With rev-vdW-DF2, we obtain for O diffusion along the coincidence interface of Cu(111) with two sheets of graphene (12:13 surface unit cell match, twist angle 16.1°, graphene strain -1.5% and -1.5%) (remark: the same calculation in r2SCAN missed its lab check; an idealized interface) an energy change on segregation from the lowest-energy site in bulk Cu (negative if energetically favourable) of -1.59 eV.
With PBEsol, we obtain for Mg at the Σ9 (114)[1-10] symmetric tilt grain boundary in fcc Cu (0.92 solute atoms per nm²) (remark: the same calculation in r2SCAN missed its lab check; a lower structure may exist) a ΔE_seg of the lowest-energy segregation site vs. the most stable bulk Cu site (negative = favourable) of -0.51 eV.
With r²SCAN, we obtain for H diffusion along the Cu(111)/Si-terminated 3C-SiC(111) coincidence interface (lattices matched 13:9 by surface cells, in-plane rotation 13.9°, SiC lattice strained to fit by -1.4% and -1.4%) (remark: this method missed its lab check; an idealized interface) an energy change on segregation from the lowest-energy site in bulk Cu (negative if energetically favourable) of -0.15 eV.